Calculations on Bi2TiO5 [Cmc21] (start: r²SCAN, carriers: electrons) with G₀W₀@r²SCAN yield a G₀W₀ conduction-band effective mass in the light-mass direction of 0.36 m_e, a m_e* (G0W0, heaviest direction) of 0.44 m_e, an assured DOS mass m_d* for electrons from G₀W₀ of 0.37 m_e, an electron complexity factor (G0W0) of 0.9 and an assured Fermi surface complexity factor for electrons from G0W0 of 0.9.
Calculations on Ti7Cd3C4 [R-3m] with r2SCAN yield a cell volume per atom of 14.2 Å³/atom.
With r2SCAN, we obtain for Li2Ca3N6 [P63/mcm] a shear modulus of elasticity of 43 GPa and a Young's modulus of 108 GPa.
Calculations on a (100)-oriented surface of NiPd2P4S2 [P21/c] (non-spin-polarized) with r²SCAN+rVV10 yield a surface energy σ of 0.25 J m⁻².
With r2SCAN, we obtain for a (010)-oriented surface of Bi3Ti3O11 [P2/c] (remark: perhaps lowered by a distortion) a surface energy σ of 0.83 J m⁻².
Calculations on KCo2As2 [I4/mmm] (double counting: fixed, bands: r2scan, kelvin: 600, wavelength: 5000) with r²SCAN+DMFT at 600 K with no U on the anions and a fixed double counting, paramagnetic, from the conductivity under 0.5 eV yield an effective plasma frequency ω_p from the DMFT optical spectral weight below 0.5 eV of 3.17 eV.
With HSE06, we obtain for BaSr3CdZn3Sn19 [R3m] a computed smallest direct gap of 0.15 eV.
With r²SCAN+rVV10, we obtain for MgIn2P4 [I-42d] (temperature: 300, grain: 20) a κ_L,c(300 K) from DFT (r2SCAN) + phonon BTE of 6.89 W/m·K.
With r²SCAN+rVV10, we obtain for PtSeS [P3m1] a formation energy from the elements of -0.44 eV per atom.
With r2SCAN, we obtain for ScTa2N3 [P63/mmc] a bulk modulus B_0 of 314 GPa.
With r²SCAN+rVV10, we obtain for a (01-16)-oriented surface of WB2S4 [P3m1] (remark: may be polar) a surface energy σ of 0.92 J m⁻².
Calculations on NaZn2InTe4 [I-42m] with HSE06 yield a magnetization M of 0.00 μB per atom.
Calculations on MgNiPdO4 [P2/m] with r²SCAN+U yield a shear modulus of elasticity of 75 GPa and a Young's modulus of 190 GPa.
Measurements on SnO2 (P42/mnm) find a thermal conductivity of 30.3 W/(m K) (ceramic, 311 K, 98% SnO2, bulk density 6.62 g/cm3). With Boltzmann equation in the hybrid HSE06, we obtain for anatase-type SnO2 [I41/amd] (temperature: 300, grain: 20) a HSE06-BTE ⟨κ_l⟩ at 300 K of 25.59 W/m·K, a lattice thermal conductivity along the least conductive direction at 300 K (BTE, HSE06) of 19.28 W/m·K, a lattice thermal conductivity anisotropy ratio κ_max/κ_min at 300 K (BTE, HSE06) of 1.49, a mean ratio of phonon linewidth to phonon frequency at 300 K from the Boltzmann equation with HSE06 force constants of 0.97 %, an off-diagonal fraction κ_OD/κ_L at 300 K from phonon Boltzmann transport at the HSE06 level of 1.23 % and an average lattice thermal conductivity at 300 K for a grain size of 20 nm (HSE06) of 8.5 W/m·K.
Calculations on Si19As6H6F4 [P3] with TASK yield a TASK-calculated energy separation between the lowest direct gap and the fundamental gap of 0.00 eV.
Calculations on Mn2AlHfSiN5 [P21] (temperature: 300, grain: 20) with Boltzmann equation in PET-OMat, on a structure that the potential relaxed and DFT didn't (remark: without scattering by spins) yield a direction-averaged lattice thermal conductivity at 300 K from the phonon BTE with a machine-learning interatomic potential of 11.69 W/m·K, a κ_L along the highest-κ_L direction (BTE, MLIP, 300 K) of 12.13 W/m·K, a κ_L along the lowest-κ direction at 300 K (MLIP, BTE) of 10.87 W/m·K, a max/min LTC anisotropy at 300 K (MLIP-BTE) of 1.12, an isotropic average of κ_l at 300 K in the absence of isotopic disorder (MLFF-based Boltzmann transport calculation) of 11.78 W/m·K and an aa component of the lattice thermal conductivity tensor at 300 K (phonon Boltzmann equation, ML interatomic potential) of 12.05 W/m·K.
Calculations on Zr8B12SeS [P-6m2] with r2SCAN yield a ρ(300 K) of 10.0 micro-ohm cm.
With r²SCAN+rVV10, we obtain for InAl2BiSb2 [P-4m2] a magnetization M of 0.00 μB per atom.
With an index that was given by hand, we obtain for CaPd3O4 [Pm-3n] (gap: HSE06, wavelength: 193, period: 100, width: 30, height: 150) (remark: with an index that was given by hand) an extinction ratio of the wire-grid polariser at a wavelength of 193 nm of 48.5 dB, a WGP transmittance at 193 nm of 28 %, a refractive index n of the film at 193 nm of 2.19 and an extinction coefficient k of the film at 193 nm of 1.14.
Calculations on Cr3Tc2C4 [R3m] with phonons alone in r²SCAN, at 300 K yield an electron mean free path λ at 300 K (r2SCAN, with any SOC correction) of 6.3 nm and a phonon contribution to the electrical resistivity at 300 K of 20.32 micro-ohm cm.
Calculations on Cr5C4N [Amm2] with r2SCAN yield a magnetization M of 0.00 μB per atom.
With r²SCAN+rVV10, we obtain for PbSe4 [P212121] a bulk modulus B_0 of 21 GPa.
Calculations on LaCu3Mo6As2S6 [R-3] with r2SCAN yield a bulk modulus B_0 of 107 GPa.
With r²SCAN+D4, we obtain for Mo4P3Te2 [P63/mmc] a formation energy from the elements of -0.56 eV per atom.